Computed values

## cubic Co1 Si1 (#198), interstitial I atom (I_i), I takes a site of Si and pushes that atom out, under 1 bar of I2, if no compound forms
r2SCAN+rVV10 on rescaled r2SCAN geometries results
remark: not checked against measurements; the small cell strains the interstitial, raising its energy
log10 of the solubility in I atoms per host atom (100 °C): -169.4
log10 of the solubility in I atoms per host atom (400 °C): -96.1
log10 of the solubility in I atoms per host atom (800 °C): -62.1

## Ti2N (P42/mnm), interstitial I, under 1 bar of I2, if no compound forms
RPBE on rescaled r2SCAN geometries results
remark: not checked against measurements; the lowest interstitial has a host atom off its site, which may take a high barrier to reach; in the undisturbed crystal it would dissolve less, bind to vacancies more strongly and perhaps move faster; the small cell strains the interstitial, raising its energy
log10 of the solubility in I atoms per host atom (100 °C): -99.2
log10 of the solubility in I atoms per host atom (400 °C): -57.1
log10 of the solubility in I atoms per host atom (800 °C): -37.6